Simulation summary

1. non-crystalline InGaZnO4, O atom (bonded to 2 Ga and 2 Zn; 3.32 Å from the defect) at interstitial H (charge -1; as H on metal; nearest metals Ga at 1.6 Å, In at 2.5 Å, In at 2.8 Å, In at 3.1 Å and Ga at 3.2 Å): r²SCAN (remark: such values missed their lab check; a learned potential made the glass; usually not the lowest form at this charge) quadrupole coupling C_Q of ¹⁷O -3.45 MHz, field-gradient asymmetry η 0.42